Computed values

crystal, symmetry, case, method, remark, result
Ga2 Ge1 Mn5, I-4m2, -, DFT (PBEsol), not the ground state, V/N 12.2 Å³/atom
In4SiO8, C2/m, -, SevenNet-0 (machine-learned potential), -, lowest zone-center optical phonon frequency (negative if imaginary) -282.8 cm-1
Ni3 Pb4 Pd1 Pt4, I4mm, -, DFT (r2SCAN), -, V/N 17.8 Å³/atom
Be1 Hg2 Mg2 S8 Zn3, Pm, -, PET-OMAD-S (machine-learned potential), without LO-TO splitting, highest-frequency Γ mode without LO–TO splitting 554 cm-1
Ca1 La1 Pb2 Pd2, P-3m1, -, PBEsol+DMFT, -, largest screened d-shell local moment in the paramagnetic phase 0.021 Bohr magnetons; maximum equal-time d-shell moment 0.659 Bohr magnetons; quasi-particle mass in units of the bare band mass 1.007
Ni2 S1 Se2, R-3m, at p = 1.5 GPa, DFT (LDA), -, density of states N(E) averaged over approximately EF ± 0.2 eV 0.632 states/eV per atom
Nb2 O8 V1 W1, Cmmm, -, hybrid DFT (HSE06), not the ground state; doubtful, formation energy -2.48 eV/atom
BaFeO2H, P4/mmm, -, DFT (PBEsol), -, V/N 11.5 Å³/atom